GeC (Imm2) / vdW-DF-cx / density of states within about 0.2 eV of the Fermi level 0.058 states/eV per atom
ordered Si<sub>0.5</sub>Ge<sub>0.5</sub> (P6<sub>3</sub>/mmc) / GFN1-xTB (tight binding) / density of states within about 0.2 eV of the Fermi level 0.495 states/eV per atom / mean Fermi velocity 6.307 10⁵ m/s / energy relative to the R-3m structure 385.7 meV/atom
face-centered cubic Pt / DFT (r2SCAN) / density of states within about 0.2 eV of the Fermi level 1.790 states/eV per atom / mean Fermi velocity 4.207 10⁵ m/s / shear modulus (Hill average) 48.46 GPa / Young's modulus (Hill average) 137.1 GPa / elastic constant C11 318.1 GPa / elastic constant C12 239.5 GPa; vs experimental value: shear modulus = 60.8 GPa (293 K), Young's modulus = 167 GPa (thin rod), C11 = 347 GPa (fcc), C12 = 251 GPa (fcc)
PbSiGe6 (Amm2), +1.6% uniaxial strain along [010], other dimensions held / PBEsol+D3 (remark: doubtful: the k-mesh, or the interpolation on it, may be too coarse) / density of states within about 0.2 eV of the Fermi level 0.078 states/eV per atom
WReS<sub>4</sub>, 2D sheet, uniaxial ε = +2% along the shortest lattice translation / DFT-PBEsol / density of states within about 0.2 eV of the Fermi level 0.566 states/eV per atom / energy relative to the unstrained cell 3.020 meV/atom / uniaxial stress, positive in tension 1.479 N/m
AuCu3-type ScIn3 (Pm-3m) / DFT-PBE / density of states within about 0.2 eV of the Fermi level 0.520 states/eV per atom / shear modulus (Hill average) 21.08 GPa / Young's modulus (Hill average) 56.18 GPa / elastic constant C11 86.27 GPa / elastic constant C12 40.63 GPa / elastic constant C44 20.00 GPa
Sb<sub>2</sub>Se<sub>2</sub>Te (R-3m), constrained to the Ga<sub>2</sub>Se<sub>2</sub>Te lattice / PBE+D3(BJ) / density of states within about 0.2 eV of the Fermi level 0.189 states/eV per atom
ZrCo<sub>3</sub>B<sub>2</sub> (P6/mmm) / DFT-PBEsol / density of states within about 0.2 eV of the Fermi level 0.523 states/eV per atom
CuSe (P4/nmm), -1.5% uniaxial strain along [100] / PBE+D3(BJ)+SOC / density of states within about 0.2 eV of the Fermi level 0.671 states/eV per atom / mean Fermi velocity 4.662 10⁵ m/s
TiW<sub>3</sub> (P2/m), +1.5% [001] uniaxial strain / DFT-PBEsol / density of states within about 0.2 eV of the Fermi level 0.868 states/eV per atom
L10 TiGa / DFT (LDA) / density of states within about 0.2 eV of the Fermi level 0.689 states/eV per atom / mean Fermi velocity 4.258 10⁵ m/s
GaAlNP (Pm), +2.25% [010]/[100] shear strain / DFT-PBEsol / density of states within about 0.2 eV of the Fermi level 0.079 states/eV per atom / energy relative to the unstrained cell 1.218 meV/atom / shear stress 1.135 GPa
tetragonal K2TiMoO6 (P4/mmm) / DFT-PBE / density of states within about 0.2 eV of the Fermi level 0.095 states/eV per atom
InGaPSb (P3m1) / r²SCAN+D4 / density of states within about 0.2 eV of the Fermi level 0.128 states/eV per atom
Li<sub>2</sub>NbBiSe<sub>6</sub> (R-3) / DFT-PBE / density of states within about 0.2 eV of the Fermi level 0.642 states/eV per atom
GeSb<sub>2</sub>Te<sub>4</sub> (R-3m), ε = -2.25% along [1-100], all other strain components zero / DFT-PBEsol / density of states within about 0.2 eV of the Fermi level 0.349 states/eV per atom / energy relative to the unstrained cell 4.019 meV/atom / uniaxial stress, positive in tension -1.906 GPa
Au<sub>2</sub>PdIn (P4/mmm), (001) in-plane biaxial strain of -2% / DFT (LDA) / density of states within about 0.2 eV of the Fermi level 0.401 states/eV per atom / mean Fermi velocity 7.442 10⁵ m/s / energy relative to the unstrained cell 2.915 meV/atom / mean in-plane stress, positive in tension -1.173 GPa
Fe (Fm-3m) / LDA+SOC (remark: doubtful) / density of states within about 0.2 eV of the Fermi level 1.601 states/eV per atom / mean Fermi velocity 3.784 10⁵ m/s
CaMgHf2P4 (P4/mmm), +6.75% shear strain between [110] and [001] / DFT (LDA) / density of states within about 0.2 eV of the Fermi level 0.233 states/eV per atom / energy relative to the unstrained cell 11.77 meV/atom / shear stress 3.143 GPa
CoAgZn<sub>2</sub> (P4/mmm), (001) in-plane biaxial strain of -0.5% / DFT (r2SCAN) (remark: doubtful) / density of states within about 0.2 eV of the Fermi level 0.486 states/eV per atom
Re<sub>2</sub>CoGa (Fm-3m) / DFT-PBE / density of states within about 0.2 eV of the Fermi level 1.347 states/eV per atom / spin polarisation near the Fermi level -47.49 % / largest spin moment on one atom 0.898 μB
BaTl<sub>2</sub> (P6<sub>3</sub>/mmc) / PBEsol+D3(BJ) (remark: doubtful) / density of states within about 0.2 eV of the Fermi level 0.179 states/eV per atom
WNb2C3 (P-3m1), +2% biaxial strain in the (0001) plane / DFT (r2SCAN) / density of states within about 0.2 eV of the Fermi level 0.402 states/eV per atom
LaSb<sub>2</sub> (Cmcm), (001) in-plane biaxial strain of -0.5% / DFT-PBEsol / density of states within about 0.2 eV of the Fermi level 0.530 states/eV per atom / energy relative to the unstrained cell 0.512 meV/atom / mean in-plane stress, positive in tension -0.430 GPa
Rh3Al (P-6m2), on the lattice of Co3Al / DFT-PBEsol / density of states within about 0.2 eV of the Fermi level 0.892 states/eV per atom / mean Fermi velocity 3.674 10⁵ m/s / Drude plasma energy (mean over directions) 6.407 eV / Drude plasma energy (in the basal plane) 7.106 eV / Drude plasma energy (along c) 4.709 eV / resistivity times mean free path, ρλ (mean over directions) 6.335 10⁻¹⁶ Ω m²
NbWSe<sub>4</sub>, 2D sheet, +0.5% in-plane biaxial strain / GFN1-xTB (tight binding) / density of states within about 0.2 eV of the Fermi level 0.699 states/eV per atom / energy relative to the unstrained cell 0.445 meV/atom / mean in-plane stress, positive in tension 0.403 N/m
VSnSe<sub>4</sub> (P2/m), constrained to the VSnS<sub>4</sub> lattice / PBE+D3(BJ) / density of states within about 0.2 eV of the Fermi level 0.493 states/eV per atom / spin polarisation near the Fermi level 44.36 % / largest spin moment on one atom 0.840 μB
Ta<sub>3</sub>NbC<sub>2</sub>N<sub>2</sub> (P3m1) / DFT (LDA) / density of states within about 0.2 eV of the Fermi level 0.604 states/eV per atom
NiAs-type PtSn (P63/mmc) / optB88-vdW / density of states within about 0.2 eV of the Fermi level 0.411 states/eV per atom / mean Fermi velocity 8.924 10⁵ m/s
TaSiC2 (R3m) / SCAN / density of states within about 0.2 eV of the Fermi level 0.373 states/eV per atom / mean Fermi velocity 3.711 10⁵ m/s
Pt<sub>5</sub>RuGe<sub>2</sub>Si (Pm), (100) in-plane biaxial strain of +1% / DFT-PBE / density of states within about 0.2 eV of the Fermi level 0.525 states/eV per atom / energy relative to the unstrained cell 0.976 meV/atom / mean in-plane stress, positive in tension 1.171 GPa
NbBGe<sub>2</sub> (R3m) / DFT-PBE / density of states within about 0.2 eV of the Fermi level 0.336 states/eV per atom / mean Fermi velocity 6.484 10⁵ m/s